At the r2SCAN+U level, BaGa2UBr8 in P2/m shows a sizes of spin moments (with spin-orbit coupling, U) of 1.86 μB and a net spin moment (with spin-orbit coupling) of 1.91 μB per formula unit.
According to DFT-r2SCAN, NaBaYWO6 in F-43m has an energy above hull of 44 meV/atom, a cohesive energy of 6.16 eV/atom, a density of 6.15 g/cm³ and a formation energy with spin-orbit coupling of -2.929 eV/atom.
According to DFT-r2SCAN, Na2MnUN4 in P2/m has an electrons per atom (filled shells, Mn 3d) of 5.1, a band centre from the valence band top (filled shells, Mn 3d) of -3.40 eV, an electrons per atom (filled shells, U 6d) of 1.9, a band centre from the valence band top (filled shells, U 6d) of -3.79 eV, an electrons per atom (filled shells, U 5f) of 2.7 and a band centre from the valence band top (filled shells, U 5f) of -1.90 eV.
At the r2SCAN+rVV10 level, Ca3SnI2 in Immm shows an energy of formation of -1.2 eV/atom.